formula & symmetry & expt. & functional & result \\
\hline
SnMnCdO4 & No. 91 & - & r2SCAN+U & density 6.24 g/cm³; energy above competing phases -8 meV/atom \\
Na3AlF6 & P21/c & density = 3 g/cm³ (cryolite, specific gravity, rounded) & r²SCAN & density 3.02 g/cm³; energy above competing phases -34 meV/atom; cohesive energy 4.61 eV/atom \\
Nd3TaO7 & Cmcm & - & HSE06 & density 7.64 g/cm³; energy above competing phases 10 meV/atom \\
Nb4NiGa & P4/mcc & - & r²SCAN & density 8.46 g/cm³; energy above competing phases 28 meV/atom; cohesive energy 5.78 eV/atom; states at Fermi level 0.76 per eV per atom \\
Cu6Ag & Immm & - & r²SCAN & density 9.41 g/cm³; energy above competing phases 57 meV/atom; cohesive energy 3.69 eV/atom; states at Fermi level 0.30 per eV per atom \\
LuInO3 & P63cm & density = 8.3 g/cm³ & r²SCAN & density 8.26 g/cm³; energy above competing phases 28 meV/atom; cohesive energy 5.84 eV/atom \\
Ba2O & P4/nmm & - & r²SCAN & density 3.86 g/cm³; energy above competing phases 51 meV/atom; cohesive energy 4.11 eV/atom; states at Fermi level 0.35 per eV per atom \\
ordered Hg0.25Cd0.75Te & No. 215 & - & r2SCAN+rVV10 & density 6.28 g/cm³; energy above competing phases 4 meV/atom; cohesive energy 2.27 eV/atom \\
ThOSe & No. 129 & density = 9.61 g/cm³ (PbFCl type, directly measured density) & r²SCAN & density 9.41 g/cm³; energy above competing phases -98 meV/atom; cohesive energy 6.98 eV/atom \\
Ca2Cu2Ga & Immm & - & rev-vdW-DF2 & density 4.50 g/cm³; energy above competing phases -9 meV/atom; states at Fermi level 0.46 per eV per atom \\
SnZn2GeP4 & No. 82 & - & r²SCAN & density 4.36 g/cm³; energy above competing phases 7 meV/atom; cohesive energy 3.23 eV/atom \\
ZnNiZr4 & No. 97 & - & r²SCAN & density 7.08 g/cm³; energy above competing phases 41 meV/atom; cohesive energy 5.03 eV/atom; states at Fermi level 1.14 per eV per atom \\
CoLaGe3 & No. 107 & - & r2SCAN+rVV10 & density 7.52 g/cm³; energy above competing phases -57 meV/atom; cohesive energy 4.88 eV/atom; states at Fermi level 0.35 per eV per atom \\
Ni5Mn & No. 65 & - & r²SCAN & density 8.78 g/cm³; energy above competing phases 7 meV/atom; cohesive energy 4.53 eV/atom; states at Fermi level 0.63 per eV per atom \\
Cd2PI & No. 122 & - & r²SCAN & density 4.93 g/cm³; energy above competing phases -14 meV/atom; cohesive energy 2.09 eV/atom \\
Rb7O2Br3 & I4/mmm & - & r2SCAN+rVV10 & density 3.56 g/cm³; energy above competing phases 17 meV/atom; cohesive energy 2.88 eV/atom \\